Calculated properties

compound; symmetry; theory; result
Mn3Ni2Zn; P4/mmm; r2SCAN; magnetic moment 2.23 μ_B/atom
Ni11O12; P-3m1, No. 164; r²SCAN+U; computed energy gap 0.00 eV